DFT results

| Compound | Symmetry | Theory | Result |
|---|---|---|---|
| hexagonal CoRa<sub>3</sub>N<sub>3</sub> | No. 176 | r2SCAN meta-GGA | minimum cobalt–nitrogen bond distance d<sub>min</sub> 1.76 Å; minimum radium–nitrogen bond distance d<sub>min</sub> 2.86 Å |
| monoclinic Ta<sub>2</sub>K<sub>3</sub>S<sub>11</sub> | No. 15 | r²SCAN+rVV10 | nearest-neighbour spacing d(S–S) 2.08 Å; minimum tantalum–sulfur bond distance d<sub>min</sub> 2.23 Å; minimum potassium–sulfur bond distance d<sub>min</sub> 3.20 Å |
| monoclinic Mo<sub>2</sub>ScO<sub>6</sub> | No. 4 | r²SCAN+U | minimum molybdenum–oxygen bond distance d<sub>min</sub> 1.88 Å; minimum scandium–oxygen bond distance d<sub>min</sub> 2.06 Å |
| Sr2ZnMnO2S2 | P3m1 | r2SCAN meta-GGA | minimum zinc–oxygen bond distance d<sub>min</sub> 1.88 Å; minimum manganese–oxygen bond distance d<sub>min</sub> 1.92 Å; minimum strontium–oxygen bond distance d<sub>min</sub> 2.41 Å; minimum zinc–sulfur bond distance d<sub>min</sub> 2.43 Å; minimum manganese–sulfur bond distance d<sub>min</sub> 2.44 Å |
| tetragonal Al<sub>3</sub>InY<sub>4</sub> | No. 123 | r2SCAN meta-GGA | minimum yttrium–aluminum bond distance d<sub>min</sub> 3.12 Å; minimum yttrium–indium bond distance d<sub>min</sub> 3.24 Å |
| orthorhombic BaLi<sub>2</sub>SbH | No. 63 | r2SCAN meta-GGA | minimum lithium–hydrogen bond distance d<sub>min</sub> 1.95 Å; minimum lithium–antimony bond distance d<sub>min</sub> 2.82 Å; minimum barium–hydrogen bond distance d<sub>min</sub> 3.15 Å |
| La3PtIn | P21/m | r2SCAN meta-GGA | minimum lanthanum–platinum bond distance d<sub>min</sub> 2.97 Å; nearest-neighbour spacing d(In–In) 3.12 Å |
| rhombohedral UK<sub>2</sub>RbCl<sub>6</sub> | No. 146 | r²SCAN+U | minimum uranium–chlorine bond distance d<sub>min</sub> 2.78 Å; minimum potassium–chlorine bond distance d<sub>min</sub> 3.08 Å; minimum rubidium–chlorine bond distance d<sub>min</sub> 3.21 Å |
| triclinic MoSb<sub>2</sub>O<sub>6</sub> | No. 2 | r2SCAN meta-GGA | minimum molybdenum–oxygen bond distance d<sub>min</sub> 1.75 Å; minimum antimony–oxygen bond distance d<sub>min</sub> 1.99 Å |
| monoclinic Na<sub>2</sub>LaCO<sub>7</sub>P | No. 11 | r2SCAN meta-GGA | minimum carbon–oxygen bond distance d<sub>min</sub> 1.25 Å; minimum phosphorus–oxygen bond distance d<sub>min</sub> 1.53 Å; minimum sodium–oxygen bond distance d<sub>min</sub> 2.29 Å; minimum lanthanum–oxygen bond distance d<sub>min</sub> 2.40 Å |
| Ag4Zn3Ga | P4/mmm | r2SCAN meta-GGA | minimum silver–zinc bond distance d<sub>min</sub> 2.71 Å; minimum silver–gallium bond distance d<sub>min</sub> 2.82 Å |
| monoclinic TlTh<sub>2</sub>P<sub>3</sub>O<sub>12</sub> | No. 15 | r2SCAN meta-GGA | minimum phosphorus–oxygen bond distance d<sub>min</sub> 1.52 Å; minimum thorium–oxygen bond distance d<sub>min</sub> 2.35 Å; minimum thallium–oxygen bond distance d<sub>min</sub> 2.85 Å |
| tetragonal GaIn<sub>3</sub>Rh<sub>4</sub> | No. 123 | r2SCAN meta-GGA | minimum rhodium–gallium bond distance d<sub>min</sub> 2.61 Å; minimum rhodium–indium bond distance d<sub>min</sub> 2.76 Å |
| trigonal Al<sub>2</sub>Zn | No. 164 | r2SCAN meta-GGA | minimum zinc–aluminum bond distance d<sub>min</sub> 2.77 Å |
| triclinic OsBr<sub>3</sub>Cl<sub>2</sub> | No. 2 | r²SCAN+rVV10 | minimum osmium–chlorine bond distance d<sub>min</sub> 2.25 Å; minimum osmium–bromine bond distance d<sub>min</sub> 2.38 Å |
| hexagonal In<sub>3</sub>CuNi<sub>2</sub>Mg<sub>3</sub> | No. 189 | r2SCAN meta-GGA | minimum magnesium–copper bond distance d<sub>min</sub> 2.61 Å; minimum magnesium–nickel bond distance d<sub>min</sub> 2.71 Å; minimum nickel–indium bond distance d<sub>min</sub> 2.81 Å |